Calculated properties

Calculations on the Mo vacancy in C11b-MoSi2(112) (Si termination) (top atoms rearranged into the most stable geometry found in the bulk-terminated surface cell) with r²SCAN (remark: this method missed its lab check on pure metals' adatoms; its lowest form is Si vacancy plus Mo vacancy plus Si adatom; a lower path may exist; a lower form of the defect may exist; may depend on the cell's size; uses lower magnetic states in which it wasn't relaxed; this form of the face wouldn't be stable in equilibrium; may not be converged with the cell's size) yield an activation energy for diffusion perpendicular to [11-1] (formation + migration), stoichiometric crystal at 300 °C of 5.67 eV.